Formula  Case  Functional  Remark  Activation barrier (from the adsorbed state) [eV]  Transition-state energy (relative to the separated reactants) [eV]  Reverse barrier [eV]
α-cristobalite SiO$_{2}$(101) at a single-silanol coverage of 4.9 groups/nm²  etch step (*O)3SiF + H2O(g) → (*O)2SiF(OH) + *OH (H2O breaking the Si-O back bond; biaxially strained by +2%), 1.70 nm² cell  r²SCAN+rVV10  this method missed its lab check on barriers; a higher saddle may lie on the way  1.62  0.90  0.70